DFT results

Ca3CoO6Zn (C2/c, monoclinic) by r²SCAN+U -> field gradient Vzz (Zn) -4.81 ×10²¹ V/m², field gradient's asymmetry (Zn) 0.19, quadrupole coupling size (Zn) 14.2 MHz, highest NQR line (Zn) 4.23 MHz, field gradient Vzz (Co) -14.5 ×10²¹ V/m², field gradient's asymmetry (Co) 0.56